Simulation summary

Al2Ti5N3 [R-3m] by r2SCAN meta-GGA → first-neighbor distance r(Ti–N) 2.07 Å, first-neighbor distance r(Al–Ti) 2.81 Å
tetragonal Fe2YBaO5 [P4/mmm, tetragonal] by r2SCAN+U → first-neighbor distance r(Fe–O) 1.99 Å, first-neighbor distance r(Y–O) 2.42 Å, first-neighbor distance r(Ba–O) 2.78 Å
AmSb [Fm-3m] by r2SCAN+rVV10 → first-neighbor distance r(Am–Sb) 3.17 Å
rhombohedral GeSb3 [R-3m, rhombohedral] by r2SCAN+rVV10 → first-neighbor distance r(Ge–Sb) 2.74 Å
monoclinic V5MnO12 [C2, monoclinic] by r2SCAN meta-GGA → first-neighbor distance r(V–O) 1.65 Å, first-neighbor distance r(Mn–O) 2.03 Å
tetragonal VSiO9P2 [P4/ncc, tetragonal] by r2SCAN+U → first-neighbor distance r(P–O) 1.49 Å, first-neighbor distance r(V–O) 1.59 Å, first-neighbor distance r(Si–O) 1.61 Å
C12H2AgBr2N4 [P-1] by r2SCAN+rVV10 → first-neighbor distance r(C–H) 1.08 Å, first-neighbor distance r(C–N) 1.16 Å, nearest-neighbour C–C distance 1.37 Å, first-neighbor distance r(C–Br) 1.89 Å, first-neighbor distance r(Ag–N) 2.18 Å
orthorhombic SrV2O10P2 [Fdd2, orthorhombic] by r2SCAN+U → first-neighbor distance r(P–O) 1.54 Å, first-neighbor distance r(V–O) 1.62 Å, first-neighbor distance r(Sr–O) 2.46 Å